{"formula": "α-cristobalite SiO₂(101) surface with 2.4 OSi(CH3)3 and 2.4 OH groups per nm²", "case": "N atom (in a molecule with no bond to the surface; bonded to N and C) of intact adsorbed benzotriazole, adsorption density 0.61 nm⁻²", "xc": "r²SCAN ΔSCF on r²SCAN+rVV10 geometries", "remark": "not checked against measurements; one of several forms of this termination", "core-level N 1s binding-energy shift (relative to N bonded to N and C in gaseous benzotriazole) [eV]": -0.64, "initial-state part of the N 1s shift (relative to N bonded to N and C in gaseous benzotriazole) [eV]": 0.29, "final-state (screening) part of the N 1s shift (relative to N bonded to N and C in gaseous benzotriazole) [eV]": -0.93}
{"formula": "aluminum nitride", "case": "Sc-Si pair (ScAl–SiAl), charge +1, atom: N with 1 Si at 1.75 Å, 2 Al at 1.91 to 1.93 Å and 1 Sc at 2.09 Å, 1.7 Å from the defect", "xc": "PBEsol ΔSCF on r²SCAN geometries", "remark": "such values missed their lab check", "N 1s XPS chemical shift relative to the defect-free host [eV]": 0.81}